Computed values

DFT (r2SCAN) gives a Si dangling bond (backed by one Ge, one O and one Si) with added OH near the interface of HfO2/SiO2 on Si0.5Ge0.5(001) strained to Si (0.4 Å into the Si0.5Ge0.5 from interface 4, the lower (001) face of Si0.5Ge0.5 against SiO2) (remark: one site in one model; the site was built around H, so may be tight; a lower structure may be missing; not checked against measurements) a ΔE of passivation with O₂ and H₂ molecular references at E_F = E_midgap(Si₀.₅Ge₀.₅), negative = exothermic of -4.81 eV and a passivation reaction energy (negative if exothermic) from H₂O, releasing 1/2 H₂, Fermi level at mid-gap of Si₀.₅Ge₀.₅ of -2.32 eV.
hybrid DFT (HSE06) predicts that an As dangling bond (backed by two Ga) with added OH near the interface of Al2O3 on As-terminated GaAs(001) (0.7 Å into the GaAs from interface 1, the upper As-terminated (001) face of GaAs against Al2O3) (remark: one site in one model; the site was built around H, so may be tight; a lower structure may be missing; the passivant doesn't stay bonded at the defect; the defect moves or rebonds away from this site; not checked against measurements) has a ΔE of passivation with O₂ and H₂ molecular references at E_F = E_midgap(GaAs), negative = exothermic of -3.48 eV and a passivation reaction energy (negative if exothermic) from H₂O, releasing 1/2 H₂, Fermi level at mid-gap of GaAs of -0.87 eV.
DFT (r2SCAN) predicts that an In dangling bond (backed by two As and one O) with added OH near the interface of Al2O3 on In-terminated InAs(001) (0.5 Å into the InAs from interface 2, the lower cation-terminated (001) face of InAs against Al2O3) (remark: one site in one model; a nearby site is lower; a lower state of another sort isn't counted; the site was built around H, so may be tight; a lower structure may be missing; the passivant also bonds to other atoms; not checked against measurements) has a ΔE of passivation with O₂ and H₂ molecular references at E_F = E_midgap(InAs), negative = exothermic of -2.80 eV and a passivation reaction energy (negative if exothermic) from H₂O, releasing 1/2 H₂, Fermi level at mid-gap of InAs of -0.32 eV.
DFT (r2SCAN) gives a Si dangling bond (backed by three Si, a centre of the Pb family) with added OH near the interface of (110) silicon with a SiO₂ overlayer (0.8 Å into the Si from interface 2) (remark: one site in one model; the site was built around H, so may be tight; a lower structure may be missing; not checked against measurements) a reaction energy for passivation exchanging atoms with gas-phase O₂ and H₂, Fermi level at mid-gap of Si, exothermic negative of -3.95 eV and a passivation reaction energy ΔE_r (products minus reactants, H₂O source, 1/2 H₂ by-product, E_F at mid-gap of Si) of -1.46 eV.